monoclinic NbMo3N4 (niobium molybdenum nitride) [P2/m] was studied in PET-MAD-S 1.6 (machine-learned potential), where its lowest zone-center optical phonon frequency (negative if imaginary) equals -216.6 1/cm.

orthorhombic La-Sc-Nb compound La2ScNb [Pmm2] was studied in PET-OMat-S (machine-learned potential), where its lowest zone-center optical phonon frequency (negative if imaginary) equals 25.84 1/cm.

Within GGA-PBEsol, orthorhombic CdZnSSe [Pmm2] (under an applied pressure of 1 GPa) is found to have a lowest zone-center optical phonon frequency (negative if imaginary) of 57.22 1/cm.

trigonal ordered Ge0.25Si0.75 [P3m1] (under an applied pressure of 2 GPa) was studied in GFN1-xTB (tight binding), where its lowest zone-center optical phonon frequency (negative if imaginary) equals 72.12 1/cm.

Within MACE-MPA-0 (machine-learned potential), tetragonal NaBiTi2O6 (sodium bismuth titanium oxide) [P4mm] is found to have a lowest zone-center optical phonon frequency (negative if imaginary) of 88.02 1/cm.

rhombohedral GaAlPSb [R3m] was studied in MACE-MPA-0 (machine-learned potential), where its lowest zone-center optical phonon frequency (negative if imaginary) equals 59.18 1/cm.

Within GGA-PBEsol, trigonal Cd3MgSe3Te [P3m1] is found to have a lowest zone-center optical phonon frequency (negative if imaginary) of 24.90 1/cm.

HfSiC2 [P3m1] was studied in PET-OMat-S (machine-learned potential), where its lowest zone-center optical phonon frequency (negative if imaginary) equals 22.26 1/cm.